Simulation summary

Task: estimate the DFT-r2SCAN result for diopside-type MgCaGe2O6.
Answer: magnetic moment per atom 0.00 μB/atom

Task: estimate the r2SCAN+U result for monoclinic Li2FeO3 (lithium iron oxide) (space group C2/c, monoclinic).
Answer: theoretical E_gap 1.19 eV

Q: What does DFT-r2SCAN give for orthorhombic RbMgHfF7 (rubidium magnesium hafnium fluoride) (space group Cmcm, orthorhombic)?
A: The enthalpy of formation is -3.85 eV per atom.

Task: estimate the DFT-HSE06 result for tetragonal KAuI3 (potassium gold iodide) (space group I4/mmm, tetragonal).
Answer: theoretical lowest direct bandgap 0.65 eV

Q: What does rev-vdW-DF2 give for AsOCl3 (space group Cmc21)?
A: The volumetric mass density is 2.33 g/cm^3 and the signed distance to the hull of all other phases (positive above) is 55 meV/atom.

Q: What does r2SCAN+rVV10 give for MgMn4ZnAs4 (space group I-42m)?
A: The magnetic moment per atom is 0.00 μB/atom.

Task: estimate the DFT-HSE06 result for monoclinic KAlCr2O8 (potassium aluminum chromium oxide) (space group C2/m, monoclinic).
Answer: theoretical lowest direct bandgap 3.78 eV

Q: What does DFT-r2SCAN give for orthorhombic Lu2PtSi (lutetium platinum silicide) (space group Amm2, orthorhombic)?
A: The magnetic moment per atom is 0.00 μB/atom.